{"compound": "ordered InAs0.25Sb0.5P0.25", "space_group": "Pm, no. 6", "system": "neutral As vacancy (VAs), 32-site supercell", "method": "PBEsol+D3(BJ)", "remark": "doubtful", "M_tot per cell [μB]": 0.027, "max. atomic spin moment m_s [μB]": 0.002}
{"compound": "silicon carbide(11-20) surface", "space_group": "P3m1, no. 156", "system": "film thickness 4.6 Å", "method": "PET-OMat-S (machine-learned potential)", "γ_surf [J/m²]": 2.54, "lab value": "SiC (hexagonal, P63mc): mean surface energy 3 J/m²"}
{"compound": "CsLaS2", "space_group": "R-3m", "system": "P substituting for S, 1 in 14", "method": "LAK", "M_tot per cell [μB]": 1, "max. atomic spin moment m_s [μB]": 0.326}
{"compound": "post-perovskite calcium iridate", "method": "PBEsol", "DOS near E_F (about ±0.4 eV) [states/eV per atom]": 0.503, "spin polarisation in the vicinity of the Fermi level [%]": -5.25}
{"compound": "alpha-molybdenum ditelluride", "system": "2D sheet, 1-layer", "method": "MACE-MPA-0 (machine-learned potential)", "remark": "doubtful: it includes the strain energy of another functional's geometry", "formation energy from the elements [eV atom⁻¹]": -0.31}
{"compound": "Mg4ZnO5", "system": "(100) film, about 13 Å thick ({211} on the underlying cubic axes)", "method": "r2SCAN", "ionisation energy [eV]": 4.39}
{"compound": "ordered Cd0.875Hg0.125Se0.75Te0.25", "space_group": "Amm2, no. 38", "system": "Cl dopant on a Se site (ClSe) (site 4 of 4), site fraction 1/12", "method": "rev-vdW-DF2", "remark": "doubtful: it includes the strain energy of another functional's geometry", "substitutional energy [eV]": -0.12}
{"compound": "Fe3Ni", "space_group": "Fm-3m, no. 225", "method": "AM05", "DOS near E_F (about ±0.4 eV) [states/eV per atom]": 1.095, "spin polarisation in the vicinity of the Fermi level [%]": -49.59, "max. atomic spin moment m_s [μB]": 2.647}
{"compound": "ordered In0.25Ga0.75P0.75As0.25", "space_group": "Amm2, no. 38", "method": "PBE", "volume per atom [A^3/atom]": 22.9}
{"compound": "Ge2SeSnTe2", "space_group": "P1, no. 1", "method": "r2SCAN", "remark": "doubtful: it includes the strain energy of another functional's geometry", "excess enthalpy over a mechanical mixture of Cm SnGe2Te3 and Cm SnGe2Se3 [meV atom⁻¹]": 2.600}
{"compound": "Al2Ni", "space_group": "P-3m1, no. 164", "method": "r2SCAN", "a-axis length [Å]": 2.770, "c [Å]": 6.055}
{"compound": "Pb2W(0001) surface", "space_group": "P6_222, no. 180", "system": "film thickness 12.7 Å", "method": "PBE", "nearest-neighbor distance averaged over all atoms [Å]": 2.909, "z_max − z_min of the slab's atomic positions [Å]": 10.78, "shortest nearest-neighbor distance [Å]": 2.722}
{"compound": "wurtzite GaAs", "space_group": "P63mc", "system": "(11-20) surface, 10.0 Å film", "method": "PBEsol", "ionisation energy [eV]": 5.13, "lab value": "GaAs (F-43m): ionisation energy 5.56 eV"}
{"compound": "ordered W0.25Mo0.75(0001) surface", "space_group": "R-3m, no. 166", "system": "film thickness 4.5 Å", "method": "PBE", "work function Φ [eV]": 3.91}
{"compound": "ω-zirconium", "method": "rVV10", "DOS near E_F (about ±0.2 eV) [states/eV per atom]": 1.015, "average v_F [10⁵ m/s]": 3.242}
{"compound": "AlCHfNb", "space_group": "P-3m1, no. 164", "method": "PBE", "elastic stiffness constant C33 [GPa]": 270.1, "elastic stiffness constant C44 [GPa]": 120.0}
{"compound": "zinc tin antimonide(001) surface", "space_group": "P-4m2, no. 115", "system": "film thickness 14.1 Å", "method": "PBEsol", "theoretical bandgap [eV]": 0.00, "lab value": "bulk ZnSnSb2 (phase not stated): band gap 0.4 eV (298 K)"}
{"compound": "Al2N3Y(110) surface", "space_group": "Cmc2_1, no. 36", "system": "film thickness 5.0 Å", "method": "rev-vdW-DF2", "E_vac − E_CBM [eV]": 2.23}
{"compound": "BaPPt", "space_group": "P2_13, no. 198", "method": "PBE", "a-axis length [Å]": 6.597, "lab value": "a = 6.533 Å (SrSi2-type derivative)"}
{"compound": "CaTi2O5", "space_group": "Pmmn", "system": "(010) surface, 11.8 Å film", "method": "PBE", "E_vac − E_CBM [eV]": 3.79}
{"compound": "AgCuAl6", "space_group": "Pmmm", "system": "Zn substituting for Cu, 1 in 4", "method": "PBE", "substitutional energy [eV]": 0.29}
{"compound": "Ge11Si3", "space_group": "Cm, no. 8", "system": "P dopant on a Si site (PSi) (site 2 of 3), site fraction 1/9", "method": "PBEsol", "remark": "doubtful: it includes the strain energy of another functional's geometry", "substitutional energy [eV]": 0.41}
{"compound": "Si4W3Zr2", "space_group": "C2/m, no. 12", "method": "rev-vdW-DF2", "theoretical bandgap [eV]": 0.00}
{"compound": "Na2Zn2O3", "space_group": "P43212", "system": "N substituting for O (4-fold site), 1 in 12", "method": "HSE06@PBE", "remark": "doubtful: differences from other cells or methods may come from unequal k-meshes, smearings or other settings", "max. atomic spin moment m_s [μB]": 0.267}
{"compound": "As2Ga3Sb", "space_group": "P3m1, no. 156", "system": "Sn dopant on a Sb site (SnSb) (site 1 of 2), site fraction 1/6", "method": "PBEsol", "remark": "doubtful", "M_tot per cell [μB]": 0.337, "max. atomic spin moment m_s [μB]": 0.056}
{"compound": "hexagonal barium titanium oxide", "system": "neutral Ti interstitial (Ti_i), 30-atom supercell, referenced to the pure elements", "method": "PBE", "formation enthalpy [eV]": 3.47}
{"compound": "AgMg3", "space_group": "P63/mmc", "system": "(0001) surface, 12.2 Å film", "method": "LDA (VWN)", "theoretical bandgap [eV]": 0.00, "lab value": "bulk AgMg3 (phase not stated): band gap 0 eV (metallic, no gap)"}
{"compound": "AgLi", "system": "(10-10)-oriented slab, t ≈ 8 Å, outermost Li atoms replaced with Au", "method": "PBE", "DOS near E_F (about ±0.2 eV) [states/eV per atom]": 0.293}
{"compound": "Ta4ZnNiSe10", "system": "sheet", "method": "PBEsol", "DOS near E_F (about ±0.4 eV) [states/eV per atom]": 0.423}
{"compound": "Mo3Ru3Co", "space_group": "R3m", "method": "LDA", "net magnetic moment μ [Bohr magnetons per atom]": 0.08}
{"compound": "TaAs2", "space_group": "C2/m", "system": "(110) surface, 12.5 Å film", "method": "PET-OMAD-S (machine-learned potential)", "γ_surf [J/m²]": 1.49}
{"compound": "beta-tin silicon(001) surface", "system": "film thickness 4.6 Å", "method": "PBEsol", "remark": "doubtful", "DOS near E_F (about ±0.2 eV) [states/eV per atom]": 0.364}